DFT results

S in place of one Ru atom in the top plane of the Ru(0001) surface by BEEF-vdW on rescaled rev-vdW-DF2 geometries (remark: the same calculation in rev-vdW-DF2 missed its lab check on pure metals) => substitution energy (S taken from gaseous H2S minus H2, Ru returned to solid Ru) -0.50 eV, segregation energy (from the like site 4.2 Å deep, negative if this site is favored) -2.47 eV
substitutional Sb at a site 2.1 Å below the Mo(110) surface by RPBE on rescaled rev-vdW-DF2 geometries (remark: the same calculation in rev-vdW-DF2 missed its lab check on pure metals) => substitution energy (Sb taken from gaseous SbH3 minus 3/2 H2, Mo returned to solid Mo) 0.10 eV, segregation energy (from the like site 4.4 Å deep, negative if this site is favored) 0.26 eV
one W dopant at a first-layer Al lattice site of the Al(111) slab by RPBE on rescaled rev-vdW-DF2 geometries (remark: the same calculation in rev-vdW-DF2 missed its lab check on pure metals) => substitution energy (W taken from solid W, Al returned to solid Al) 0.47 eV, segregation energy (from the like site 4.7 Å deep, negative if this site is favored) 0.82 eV
one carbon atom incorporated on the scandium sublattice of Al3Sc at 2.6 Å below the Al/Sc-terminated (111) face, C relaxes off the site by BEEF-vdW on rescaled rev-vdW-DF2 geometries (remark: the same calculation in rev-vdW-DF2 missed its lab check on pure metals) => substitution energy (C taken from gaseous CH4 minus 2 H2, Sc returned to solid Sc) 4.35 eV, segregation energy (from the like site 4.9 Å deep, negative if this site is favored) -0.40 eV
one magnesium atom incorporated on the cobalt sublattice of CoAl at 2.1 Å below the Al/Co-terminated (110) face by BEEF-vdW on rescaled rev-vdW-DF2 geometries (remark: the same calculation in rev-vdW-DF2 missed its lab check on pure metals) => substitution energy (Mg taken from solid Mg, Co returned to ferromagnetic solid Co) 1.60 eV, segregation energy (from the like site 4.1 Å deep, negative if this site is favored) -0.79 eV
one Sc dopant at a first-layer Ir lattice site of the Ir(111) slab by RPBE on rescaled rev-vdW-DF2 geometries (remark: the same calculation in rev-vdW-DF2 missed its lab check on pure metals) => substitution energy (Sc taken from solid Sc, Ir returned to solid Ir) -2.56 eV, segregation energy (from the like site 4.4 Å deep, negative if this site is favored) -0.65 eV
substitutional Ga on one Si site 5.1 Å below the Si-terminated PtSi(011) surface, axes b < a < c by BEEF-vdW on rescaled rev-vdW-DF2 geometries (remark: the same calculation in rev-vdW-DF2 missed its lab check on pure metals) => substitution energy (Ga taken from gaseous GaH3 minus 3/2 H2, Si returned to solid Si) -1.60 eV
Al in place of one Ru atom in the top plane of the Al/Ru-terminated RuAl(110) surface by RPBE on rescaled rev-vdW-DF2 geometries (remark: the same calculation in rev-vdW-DF2 missed its lab check on pure metals) => substitution energy (Al taken from solid Al, Ru returned to solid Ru) -0.82 eV, segregation energy (from the like site 4.2 Å deep, negative if this site is favored) -1.09 eV
Co/Si-terminated CoSi2(110) with one Co atom 3.8 Å below the surface replaced by C by RPBE on rescaled rev-vdW-DF2 geometries (remark: the same calculation in rev-vdW-DF2 missed its lab check on pure metals) => substitution energy (C taken from gaseous CH4 minus 2 H2, Co returned to ferromagnetic solid Co) 4.54 eV
single S-for-Al substitution in the terminating Al plane of Al3Ti(110) by BEEF-vdW on rescaled rev-vdW-DF2 geometries (remark: the same calculation in rev-vdW-DF2 missed its lab check on pure metals) => substitution energy (S taken from gaseous H2S minus H2, Al returned to solid Al) -0.98 eV
substitutional Mg at a site 1.5 Å below the W(100) surface by BEEF-vdW on rescaled rev-vdW-DF2 geometries (remark: the same calculation in rev-vdW-DF2 missed its lab check on pure metals) => substitution energy (Mg taken from solid Mg, W returned to solid W) 1.49 eV, segregation energy (from the like site 4.6 Å deep, negative if this site is favored) -0.20 eV
Cl substituting for one Mo atom at a depth of 4.6 Å in Si-terminated hexagonal MoSi2(10-11), Cl relaxes off the site by rev-vdW-DF2 (remark: this method missed its lab check on pure metals; a host atom moved far off its site) => substitution energy (Cl taken from gaseous HCl minus ½ H2, Mo returned to solid Mo) 5.22 eV
one silver atom incorporated on the nickel sublattice of NiAl at 0.2 Å below the Al/Ni-terminated (110) face by r2SCAN+rVV10 on rescaled rev-vdW-DF2 geometries (remark: the same calculation in rev-vdW-DF2 missed its lab check on pure metals) => substitution energy (Ag taken from solid Ag, Ni returned to ferromagnetic solid Ni) 0.56 eV, segregation energy (from the like site 4.2 Å deep, negative if this site is favored) -1.31 eV
P in place of one Ta atom 3.7 Å below the N-terminated ε-TaN(10-11) surface by BEEF-vdW on rescaled rev-vdW-DF2 geometries (remark: the same calculation in rev-vdW-DF2 missed its lab check on pure metals; metastable, as a structure with a displaced host atom lies lower) => substitution energy (P taken from gaseous PH3 minus 3/2 H2, Ta returned to solid Ta) 5.20 eV
one Ta dopant at a first-layer Pd lattice site of the Pd(100) slab by BEEF-vdW on rescaled rev-vdW-DF2 geometries (remark: the same calculation in rev-vdW-DF2 missed its lab check on pure metals) => substitution energy (Ta taken from solid Ta, Pd returned to solid Pd) -1.80 eV, segregation energy (from the like site 3.9 Å deep, negative if this site is favored) 1.14 eV
substitutional Cl on one Si site 3.2 Å below the Si-terminated Mo3Si(110) surface by RPBE on rescaled rev-vdW-DF2 geometries (remark: the same calculation in rev-vdW-DF2 missed its lab check on pure metals) => substitution energy (Cl taken from gaseous HCl minus ½ H2, Si returned to solid Si) 5.74 eV